Computed values

Q: What does r²SCAN give for trigonal Au2GdCaGe2 (P3m1, no. 156)?
A: The bulk modulus B is 71 GPa.

Task: estimate the r2SCAN+rVV10 result for monoclinic V2TiCl6 (C2/c, no. 15).
Answer: ρ 3.16 g/cm^3, decomposition energy (negative if stable) 48 meV/atom and energy of cohesion 4.27 eV/atom

Task: estimate the GGA-PBE result for tetragonal TlRbCl4 (I4_1/a, no. 88).
Answer: cell volume per atom 36.1 Å³ per atom

Q: What does GGA-PBE give for monoclinic AuKI3 (P2_1/c, no. 14)?
A: The calculated Eg is 0.70 eV.

Q: What does r²SCAN give for CsKPtP2 (Cmcm)?
A: The total magnetic moment per atom is 0.00 μB/atom.

Task: estimate the r2SCAN+rVV10 result for ZrOsSe (F-43m).
Answer: total magnetic moment per atom 0.00 μB/atom

Task: estimate the r2SCAN+rVV10 result for orthorhombic MnNiMg5LiO8 (Immm, no. 71).
Answer: cell volume per atom 9.1 Å³ per atom

Task: estimate the r2SCAN+rVV10 result for tetragonal V4SrCs2O12 (P4/mmm, no. 123).
Answer: formation enthalpy -2.72 eV/atom

Q: What does HSE give for rhombohedral AlHoS3 (R32, no. 155) (remark: 4f levels left out)?
A: The calculated Eg is 2.78 eV.

Q: What does r²SCAN give for hexagonal TiN (titanium(III) nitride) (P6_3/mmc, no. 194)?
A: The ρ is 5.23 g/cm^3, the energy of cohesion is 6.45 eV/atom and the density of states at the Fermi energy is 0.369 per eV per atom.
When TiN (Fm-3m) is measured, the density is 5.43 g/cm³ (theoretical (fully dense) value) and the cohesive energy is 305 kcal/mol.

Q: What does r²SCAN give for tetragonal Pd3MnHf8 (P4/mmm, no. 123)?
A: The ρ is 12.83 g/cm^3, the decomposition energy (negative if stable) is 30 meV/atom, the energy of cohesion is 5.91 eV/atom and the density of states at the Fermi energy is 0.69 per eV per atom.

Q: What does r²SCAN give for hexagonal W2Zr (P6_3/mmc, no. 194) (no spin)?
A: The bulk modulus B is 221 GPa.

Task: estimate the r²SCAN result for rhombohedral Al4PtCeGe2 (R-3m, no. 166).
Answer: calculated Eg 0.00 eV

Task: estimate the r²SCAN result for SrCu2S2 (P-3m1).
Answer: ε_elec from r2SCAN 7.42

Q: What does r2SCAN+rVV10 give for GdRh2Si2 (I4/mmm)?
A: The highest magnetic moment on any atom is 7.14 Bohr magnetons, the saturation magnetic polarisation Js is 0.00 T, the absolute value of the spin polarization at EF is 0.0 % and the E(lowest non-FM order) − E(FM) is -34 meV per magnetic atom.

Q: What does a test of r2SCAN+U's magnetic order (no splitting calculated) give for monoclinic MnCrO5P (C2/c, no. 15)?
A: The average altermagnetic splitting ⟨ΔE⟩ from HSE06 is 0.000 eV.

Q: What does HSEsol give for RbCaAs (P4/nmm)?
A: The calculated smallest direct band-gap energy Eg,dir is 2.27 eV, the ρ is 3.25 g/cm^3 and the decomposition energy (negative if stable) is -85 meV/atom.

Task: estimate the r2SCAN+rVV10 result for monoclinic TiLi4S4 (C2, no. 5).
Answer: cell volume per atom 19.2 Å³ per atom

Task: estimate the r2SCAN+rVV10 result for trigonal CdNaRbSe2 (P3m1, no. 156).
Answer: formation enthalpy -1.11 eV/atom

Q: What does r²SCAN give for tetragonal Ir6FeMn3 (P4/mmm, no. 123)?
A: The highest magnetic moment on any atom is 3.44 Bohr magnetons, the saturation magnetic polarisation Js is 0.00 T, the absolute value of the spin polarization at EF is 0.0 % and the E(lowest non-FM order) − E(FM) is -301.2 meV per magnetic atom.

Q: What does r²SCAN give for ThCoGa4 (Cmcm)?
A: The ρ is 8.94 g/cm^3, the decomposition energy (negative if stable) is 1 meV/atom, the energy of cohesion is 4.13 eV/atom and the density of states at the Fermi energy is 0.40 per eV per atom.

Task: estimate the a study of an altermagnet's splitting in HSE06 (with r2SCAN+U's k-mesh correction) result for Sr2MnGaO5 (Ima2).
Answer: average altermagnetic splitting ⟨ΔE⟩ from HSE06 0.015 eV

Q: What does r2SCAN+D4 give for BiAlBr6 (C2/m)?
A: The calculated smallest direct band-gap energy Eg,dir is 3.30 eV.

Q: What does r²SCAN give for orthorhombic LuGe (lutetium monogermanide) (Pnma, no. 62)?
A: The calculated Eg is 0.00 eV.

Task: estimate the r²SCAN result for orthorhombic W2C (tungsten hemicarbide) (Pnma, no. 62).
Answer: rigidity modulus 175.4 GPa and Young modulus 450 GPa
In experiments on W2C (hexagonal), the Young's modulus is 428 GPa.

Q: What does r²SCAN give for orthorhombic PdMn2YO6 (Immm, no. 71)?
A: The formation enthalpy is -2.22 eV/atom.

Task: estimate the HSE result for tetragonal IrCa2H5 (I4mm, no. 107).
Answer: calculated smallest direct band-gap energy Eg,dir 1.59 eV

Task: estimate the HSE result for kermesite (antimony oxysulfide) (P-1, no. 2).
Answer: calculated Eg 1.96 eV

Task: estimate the r²SCAN result for orthorhombic LiMn6Ge4Bi2 (Amm2, no. 38).
Answer: total magnetic moment per atom 0.00 μB/atom

Task: estimate the r2SCAN+U result for monoclinic Fe3KO5 (C2/m, no. 12).
Answer: total magnetic moment per atom 0.00 μB/atom

Q: What does r²SCAN give for tetragonal Pd13Te5 (I4/m, no. 87)?
A: The calculated Eg is 0.00 eV.

Task: estimate the r²SCAN result for tetragonal TcMnO4 (I4_1md, no. 109).
Answer: formation enthalpy -1.83 eV/atom